Relaxed structures from a DFT study of C on Ga's site at the As core of the Lomer edge dislocation in GaAs (F-43m)

They can include metastable forms and reference structures, such as a clean host or a free molecule. Learned potentials proposed many of the starting structures, and made any amorphous part.

The defect in the dipole's cell (As280CGa279, charge -1), relaxed in r2SCAN:
560
Lattice="19.9079 -20.1493 -2.0116 19.9108 20.1493 1.9971 0 0 16.0337" pbc="T T T"
Ga 19.951 -18.002 -0.007
As 22.042 -16.565 -0.011
As 18.082 -16.495 -0.009
Ga 24.43 -12.287 -0.01
Ga 16.533 -12.152 -0.004
Ga 20.441 -12.243 -0.005
Ga 12.555 -12.049 0.02
As 26.507 -10.892 -0.012
As 18.518 -10.76 -0.004
As 22.453 -10.807 -0.007
As 10.615 -10.655 -0.009
As 14.582 -10.746 0.035
Ga 8.633 -6.671 -0.004
Ga 12.598 -6.67 -0.006
Ga 16.492 -6.574 -0.005
Ga 20.373 -6.474 -0.008
Ga 24.393 -6.461 -0.011
Ga 28.487 -6.389 -0.012
Ga 32.564 -6.389 -0.013
As 10.615 -5.361 -0.004
As 6.727 -5.224 -0.002
As 14.504 -5.224 -0.005
As 18.351 -5.046 -0.006
As 22.323 -5.026 -0.009
As 26.371 -4.971 -0.012
As 34.679 -4.97 -0.019
As 30.525 -4.869 -0.015
Ga 9.399 -1.237 -0.005
Ga 11.833 -1.238 -0.005
Ga 5.553 -0.82 -0.002
Ga 15.678 -0.82 -0.006
Ga 1.543 -0.741 0
Ga 19.689 -0.741 -0.007
Ga 23.73 -0.695 -0.006
Ga 37.322 -0.694 -0.015
Ga 27.805 -0.575 0.013
Ga 33.245 -0.574 0.012
As 19.557 -19.405 1.995
Ga 18.248 -15.087 1.998
Ga 22.234 -15.14 1.994
As 20.297 -13.665 1.997
As 24.329 -13.741 1.993
As 16.391 -13.524 1.997
Ga 18.529 -9.362 1.996
Ga 22.463 -9.359 1.996
Ga 26.504 -9.402 1.992
Ga 10.615 -9.319 2
Ga 14.614 -9.346 1.998
As 8.605 -8.012 2.001
As 12.624 -8.012 1.999
As 16.567 -7.948 1.998
As 20.47 -7.901 1.996
As 24.471 -7.924 1.994
As 28.506 -7.887 1.992
Ga 10.616 -4.028 2
Ga 6.844 -3.861 2.002
Ga 14.388 -3.861 1.999
Ga 18.159 -3.629 1.997
Ga 22.133 -3.594 1.995
Ga 26.233 -3.514 1.993
Ga 34.818 -3.514 1.986
Ga 30.526 -3.372 1.992
As 8.792 -2.512 2
As 12.44 -2.513 2
As 5.12 -2.214 2.002
As 16.112 -2.214 1.998
As 20.046 -2.149 1.996
As 24.061 -2.117 1.996
As 36.99 -2.116 1.987
As 28.222 -2.007 1.989
As 32.827 -2.007 1.987
Ga 8.185 1.911 2.002
Ga 13.048 1.911 2
Ga 4.056 2.101 2.005
Ga 17.177 2.101 1.998
Ga 21.191 2.147 2
Ga 25.097 2.205 1.995
Ga 35.955 2.205 1.992
As 10.617 3.106 2.001
As 6.242 3.468 2.002
As 14.991 3.468 1.999
As 19.1 3.584 1.999
As 23.059 3.653 1.993
As 26.754 3.929 1.993
As 34.296 3.928 1.988
Ga 8.6 7.717 2.001
Ga 12.634 7.718 2
Ga 16.712 7.862 2
Ga 20.701 7.906 1.999
Ga 24.607 7.998 1.999
Ga 28.586 8.101 2.018
As 10.617 9.239 2
As 14.635 9.257 2
As 18.688 9.343 1.998
As 22.622 9.39 2
As 26.558 9.403 2.035
Ga 24.65 13.576 1.996
Ga 16.75 13.689 1.997
Ga 20.769 13.675 1.997
As 18.819 15.124 1.998
As 22.791 15.103 1.996
Ga 28.8 2.733 2.083
Ga 32.25 2.734 2.076
As 30.525 4.417 2.267
Ga 19.952 -18.003 3.998
As 22.042 -16.565 3.999
As 18.083 -16.496 4.004
Ga 24.429 -12.287 3.996
Ga 16.533 -12.151 3.998
Ga 20.44 -12.244 3.998
Ga 12.554 -12.049 3.979
As 26.506 -10.892 3.996
As 18.518 -10.76 3.997
As 22.453 -10.807 3.999
As 10.615 -10.655 4.009
As 14.582 -10.746 3.962
Ga 8.633 -6.671 4.006
Ga 12.598 -6.67 4.004
Ga 16.492 -6.574 4.002
Ga 20.372 -6.475 4
Ga 24.392 -6.462 3.998
Ga 28.485 -6.391 3.997
Ga 32.566 -6.391 3.996
As 10.615 -5.361 4.005
As 6.727 -5.224 4.005
As 14.504 -5.225 4.003
As 18.351 -5.047 4.001
As 22.322 -5.026 3.999
As 26.37 -4.972 4
As 34.68 -4.971 3.993
As 30.525 -4.874 3.997
Ga 9.399 -1.238 4.005
Ga 11.833 -1.238 4.005
Ga 5.554 -0.821 4.007
Ga 15.678 -0.821 4.003
Ga 1.544 -0.743 4.008
Ga 19.689 -0.743 4.001
Ga 23.728 -0.702 4.002
Ga 27.766 -0.653 3.998
Ga 33.283 -0.652 3.997
Ga 37.324 -0.7 3.992
As 7.751 0.529 4.006
As 13.481 0.529 4.004
As 3.679 0.697 4.008
As 17.553 0.697 4.001
As 21.585 0.744 4.003
As 25.606 0.836 3.999
As 35.446 0.836 3.996
As 29.279 1.297 4.001
As 31.77 1.297 3.994
Ga 10.617 4.633 4.005
Ga 6.396 4.912 4.006
Ga 14.838 4.911 4.003
Ga 18.908 5.008 4.003
Ga 22.893 5.062 4
Ga 26.77 5.277 4
Ga 34.281 5.276 3.995
C 30.526 5.523 3.997
As 8.579 6.211 4.005
As 12.655 6.211 4.004
As 16.812 6.407 4.004
As 20.844 6.484 4
As 24.749 6.626 4.001
As 28.808 6.644 3.998
As 32.242 6.644 3.996
Ga 10.617 10.746 4.004
Ga 14.639 10.747 4.004
Ga 18.679 10.79 4.001
Ga 22.612 10.788 4.001
Ga 26.528 10.803 3.999
As 16.67 12.226 4.001
As 20.671 12.249 4.001
As 24.575 12.202 3.999
As 12.636 12.262 4.003
Ga 22.983 16.52 4
Ga 19.009 16.556 4.002
As 21.097 18 4.001
As 30.525 4.417 5.727
Ga 28.799 2.734 5.918
Ga 32.25 2.733 5.912
As 19.558 -19.403 6.004
Ga 18.312 -15.085 6.008
Ga 22.262 -15.141 6.003
As 20.34 -13.66 6.006
As 24.347 -13.739 6.002
As 16.482 -13.52 6.005
Ga 14.595 -9.38 5.979
Ga 18.526 -9.364 6.001
Ga 22.462 -9.36 6.003
Ga 26.504 -9.402 6
Ga 10.615 -9.322 6.022
As 8.605 -8.019 6.007
As 12.625 -8.019 6.005
As 16.551 -7.968 5.991
As 20.467 -7.903 6.002
As 24.471 -7.924 6.003
As 28.506 -7.887 6.002
Ga 10.615 -4.03 6.011
Ga 6.844 -3.862 6.01
Ga 14.388 -3.863 6.008
Ga 18.16 -3.63 6.005
Ga 22.133 -3.594 6.004
Ga 26.232 -3.515 6.008
Ga 34.817 -3.514 6.002
Ga 30.526 -3.372 6.002
As 8.792 -2.514 6.009
As 12.44 -2.515 6.009
As 5.12 -2.215 6.011
As 16.112 -2.215 6.006
As 20.046 -2.15 6.005
As 24.061 -2.118 6.008
As 36.99 -2.116 5.998
As 28.222 -2.007 6.007
As 32.827 -2.006 6.006
Ga 8.185 1.91 6.01
Ga 13.048 1.91 6.008
Ga 4.056 2.101 6.011
Ga 17.177 2.101 6.005
Ga 21.19 2.146 6.006
Ga 25.097 2.205 6.003
Ga 35.955 2.205 6
As 10.616 3.106 6.009
As 6.242 3.468 6.011
As 14.991 3.468 6.008
As 19.099 3.584 6.008
As 23.058 3.653 6.007
As 26.754 3.929 6.007
As 34.296 3.928 6.002
Ga 8.6 7.717 6.008
Ga 12.634 7.717 6.008
Ga 16.713 7.862 6.007
Ga 20.701 7.906 6.002
Ga 24.607 7.998 6.002
Ga 28.586 8.101 5.978
As 10.617 9.239 6.008
As 14.636 9.257 6.008
As 18.688 9.342 6.003
As 22.623 9.39 6.001
As 26.558 9.403 5.963
Ga 24.65 13.576 6.003
Ga 16.75 13.688 6.007
Ga 20.769 13.675 6.005
As 18.82 15.124 6.006
As 22.791 15.103 6.004
As 31.766 1.422 7.946
Ga 30.526 5.596 7.912
Ga 19.957 -18.002 8.008
As 22.049 -16.564 8.007
As 18.094 -16.492 8.012
Ga 24.437 -12.285 8.006
Ga 20.455 -12.238 8.01
Ga 16.551 -12.143 8.01
Ga 12.625 -11.987 8.02
As 26.511 -10.89 8.006
As 18.535 -10.754 8.008
As 22.464 -10.802 8.01
As 10.615 -10.678 8.015
As 14.633 -10.691 8.008
Ga 8.629 -6.678 8.014
Ga 12.601 -6.677 8.012
Ga 16.487 -6.586 7.999
Ga 20.372 -6.477 8.007
Ga 24.392 -6.461 8.009
Ga 28.487 -6.389 8.007
Ga 32.564 -6.389 8.006
As 10.615 -5.37 8.011
As 6.726 -5.227 8.013
As 14.505 -5.228 8.01
As 18.346 -5.055 8.004
As 22.322 -5.027 8.007
As 26.37 -4.972 8.013
As 34.68 -4.971 8.005
As 30.525 -4.869 8.009
Ga 9.399 -1.24 8.015
Ga 11.834 -1.24 8.014
Ga 5.553 -0.822 8.015
Ga 15.678 -0.822 8.011
Ga 1.544 -0.744 8.017
Ga 19.688 -0.744 8.01
Ga 23.729 -0.696 8.01
Ga 37.323 -0.695 8.001
Ga 27.804 -0.575 7.982
Ga 33.245 -0.575 7.981
As 7.751 0.528 8.014
As 13.48 0.528 8.012
As 3.68 0.697 8.016
As 17.552 0.697 8.009
As 21.583 0.745 8.011
As 25.603 0.845 8.008
As 35.449 0.846 8.005
As 29.282 1.424 7.952
Ga 10.617 4.633 8.013
Ga 6.406 4.912 8.014
Ga 14.827 4.911 8.011
Ga 18.88 5.008 8.012
Ga 22.829 5.064 8.011
Ga 26.666 5.299 8.013
Ga 34.384 5.298 8.008
As 8.584 6.212 8.013
As 12.65 6.212 8.012
As 16.795 6.41 8.013
As 20.801 6.49 8.009
As 24.658 6.63 8.009
As 28.509 6.827 8.009
As 32.542 6.827 8.007
Ga 10.617 10.746 8.013
Ga 14.639 10.747 8.013
Ga 18.68 10.789 8.008
Ga 22.615 10.786 8.006
Ga 26.546 10.769 7.98
As 16.671 12.225 8.011
As 20.674 12.247 8.007
As 24.591 12.182 7.992
As 12.636 12.262 8.013
Ga 22.982 16.52 8.008
Ga 19.009 16.556 8.011
As 21.096 18 8.01
As 19.561 -19.404 10.01
Ga 18.316 -15.083 10.014
Ga 22.265 -15.141 10.011
As 20.345 -13.658 10.014
As 24.35 -13.739 10.01
As 16.486 -13.518 10.014
Ga 18.536 -9.361 10.014
Ga 22.469 -9.356 10.015
Ga 26.507 -9.399 10.011
Ga 30.525 -9.401 10.011
Ga 10.615 -9.332 10.017
Ga 14.625 -9.341 10.015
As 8.605 -8.021 10.018
As 12.625 -8.021 10.016
As 16.575 -7.942 10.015
As 20.475 -7.899 10.014
As 24.476 -7.92 10.015
As 28.508 -7.882 10.013
Ga 10.616 -4.037 10.017
Ga 6.842 -3.865 10.018
Ga 14.39 -3.866 10.015
Ga 18.155 -3.641 10.014
Ga 22.134 -3.593 10.011
Ga 26.244 -3.493 10.006
Ga 34.806 -3.492 10
Ga 30.526 -3.351 10.005
As 8.792 -2.519 10.017
As 12.44 -2.521 10.017
As 5.119 -2.216 10.019
As 16.112 -2.216 10.015
As 20.041 -2.156 10.013
As 24.06 -2.114 10.014
As 36.99 -2.112 10.004
As 28.233 -1.97 9.995
As 32.817 -1.97 9.994
Ga 8.187 1.91 10.018
Ga 13.046 1.91 10.016
Ga 4.06 2.1 10.02
Ga 17.173 2.1 10.014
Ga 21.184 2.146 10.015
Ga 25.097 2.218 10.014
Ga 35.955 2.218 10.01
Ga 28.79 2.696 10.004
Ga 32.259 2.695 9.997
As 10.617 3.105 10.017
As 6.245 3.468 10.019
As 14.988 3.468 10.015
As 19.092 3.584 10.016
As 23.047 3.656 10.014
As 26.758 3.933 10.015
As 34.292 3.932 10.01
As 30.525 4.294 9.955
Ga 8.603 7.718 10.018
Ga 12.631 7.718 10.017
Ga 16.705 7.863 10.017
Ga 20.687 7.911 10.013
Ga 24.589 8.006 10.014
Ga 28.516 8.163 10.019
As 10.617 9.241 10.018
As 14.631 9.259 10.018
As 18.677 9.347 10.015
As 22.606 9.397 10.013
As 26.507 9.458 10.009
Ga 24.655 13.564 10
Ga 16.75 13.689 10.017
Ga 20.77 13.673 10.012
As 18.82 15.123 10.015
As 22.795 15.095 10.006
Ga 19.957 -18.003 12.015
As 22.049 -16.565 12.014
As 18.094 -16.493 12.016
Ga 24.437 -12.286 12.015
Ga 20.454 -12.239 12.018
Ga 16.551 -12.144 12.017
Ga 12.625 -11.987 12.012
As 26.511 -10.89 12.014
As 18.535 -10.754 12.019
As 22.463 -10.804 12.018
As 10.615 -10.678 12.019
As 14.633 -10.691 12.023
Ga 8.629 -6.677 12.022
Ga 12.602 -6.677 12.02
Ga 16.488 -6.585 12.031
Ga 20.374 -6.475 12.019
Ga 24.399 -6.45 12.017
Ga 28.489 -6.378 12.015
Ga 32.562 -6.379 12.014
As 10.615 -5.37 12.023
As 6.726 -5.227 12.024
As 14.505 -5.227 12.021
As 18.347 -5.053 12.025
As 22.323 -5.024 12.017
As 26.378 -4.952 12.018
As 34.672 -4.951 12.011
As 30.525 -4.854 12.014
Ga 9.399 -1.24 12.019
Ga 11.833 -1.241 12.019
Ga 5.554 -0.822 12.023
Ga 15.677 -0.822 12.019
Ga 1.546 -0.745 12.023
Ga 19.687 -0.745 12.016
Ga 23.73 -0.693 12.018
Ga 37.322 -0.692 12.009
Ga 27.798 -0.607 12.014
Ga 33.252 -0.606 12.013
As 7.752 0.528 12.021
As 13.48 0.528 12.019
As 3.681 0.696 12.024
As 17.55 0.697 12.017
As 21.581 0.744 12.018
As 25.606 0.844 12.015
As 35.447 0.844 12.012
As 29.28 1.364 12.017
As 31.769 1.363 12.011
Ga 10.617 4.632 12.021
Ga 6.408 4.911 12.023
Ga 14.826 4.911 12.02
Ga 18.876 5.008 12.02
Ga 22.825 5.066 12.017
Ga 26.664 5.304 12.017
Ga 34.387 5.303 12.011
Ga 30.526 5.564 12.014
As 8.585 6.212 12.022
As 12.649 6.212 12.021
As 16.792 6.41 12.021
As 20.796 6.491 12.017
As 24.653 6.632 12.017
As 28.515 6.821 12.015
As 32.536 6.821 12.013
Ga 14.635 10.75 12.023
Ga 18.673 10.793 12.02
Ga 22.606 10.79 12.018
Ga 26.516 10.808 12.016
As 16.665 12.23 12.023
As 24.566 12.208 12.016
As 12.634 12.266 12.024
As 20.666 12.251 12.019
Ga 22.987 16.509 12.017
Ga 19.008 16.557 12.019
As 21.101 17.994 12.017
As 19.557 -19.401 14.021
Ga 18.312 -15.086 14.02
Ga 22.262 -15.142 14.019
As 20.34 -13.66 14.022
As 24.347 -13.74 14.019
As 16.482 -13.521 14.022
Ga 18.527 -9.364 14.025
Ga 22.463 -9.358 14.022
Ga 26.505 -9.4 14.018
Ga 10.615 -9.322 14.012
As 8.605 -8.019 14.029
As 12.625 -8.019 14.027
As 16.551 -7.968 14.039
As 20.468 -7.902 14.024
As 24.473 -7.921 14.018
As 28.507 -7.883 14.016
Ga 10.616 -4.029 14.023
Ga 6.844 -3.862 14.027
Ga 14.388 -3.862 14.024
Ga 18.161 -3.629 14.024
Ga 22.136 -3.591 14.021
Ga 26.245 -3.492 14.028
Ga 34.805 -3.491 14.022
Ga 30.526 -3.35 14.023
As 8.792 -2.513 14.025
As 12.44 -2.515 14.025
As 5.119 -2.214 14.028
As 16.112 -2.214 14.024
As 20.047 -2.148 14.022
As 24.062 -2.112 14.024
As 36.988 -2.111 14.014
As 28.233 -1.969 14.034
As 32.816 -1.969 14.033
Ga 8.187 1.91 14.026
Ga 13.046 1.91 14.024
Ga 4.06 2.1 14.028
Ga 17.173 2.1 14.022
Ga 21.184 2.145 14.022
Ga 25.097 2.217 14.018
Ga 35.955 2.217 14.014
Ga 28.791 2.696 14.031
Ga 32.259 2.695 14.024
As 10.617 3.105 14.025
As 6.245 3.467 14.027
As 14.988 3.467 14.023
As 19.092 3.584 14.024
As 23.046 3.656 14.019
As 26.758 3.933 14.018
As 34.292 3.932 14.013
Ga 8.603 7.717 14.026
Ga 12.631 7.717 14.025
Ga 16.705 7.863 14.025
Ga 20.687 7.91 14.022
Ga 24.589 8.006 14.021
Ga 28.516 8.162 14.011
As 10.617 9.24 14.026
As 14.631 9.258 14.026
As 18.678 9.345 14.023
As 22.606 9.396 14.023
As 26.507 9.458 14.023
Ga 24.654 13.565 14.032
Ga 16.743 13.7 14.025
Ga 20.768 13.674 14.024
As 18.819 15.126 14.024
As 22.794 15.096 14.027
Ga 14.595 -9.38 14.051
As 30.525 4.294 14.072
As 7.751 0.529 16.031
As 13.481 0.529 16.028
As 3.68 0.698 16.034
As 17.552 0.698 16.026
As 21.584 0.747 16.029
As 25.604 0.846 16.023
As 35.448 0.846 16.02
Ga 10.617 4.632 16.03
Ga 6.406 4.911 16.031
Ga 14.827 4.91 16.028
Ga 18.88 5.007 16.028
Ga 22.829 5.063 16.023
Ga 26.667 5.299 16.02
Ga 34.384 5.298 16.015
As 8.584 6.211 16.03
As 12.65 6.212 16.029
As 16.795 6.409 16.029
As 20.801 6.489 16.026
As 24.658 6.629 16.026
As 28.509 6.827 16.021
As 32.542 6.827 16.019
Ga 10.617 10.748 16.029
Ga 14.637 10.749 16.03
Ga 18.678 10.791 16.027
Ga 22.615 10.786 16.03
As 16.669 12.228 16.026
As 20.673 12.248 16.029
As 24.59 12.182 16.04
As 12.635 12.265 16.028
Ga 22.982 16.521 16.026
Ga 19.006 16.559 16.028
As 21.095 18.001 16.027
As 29.282 1.423 16.082
As 31.767 1.423 16.076
Ga 30.526 5.596 16.116
Ga 26.546 10.769 16.052
